Simulation summary

volume diffusion of Fe in fcc Al / PBEsol (remark: the same calculation in r2SCAN missed its lab check) / energy of substitutional Fe relative to the lowest-energy Fe configuration there: 0.00 eV / energy of the Fe–vacancy complex on Al sites above the most stable Fe configuration there: 0.75 eV / ΔE of the Fe interstitial or interstitialcy vs. the most stable Fe configuration there: 1.04 eV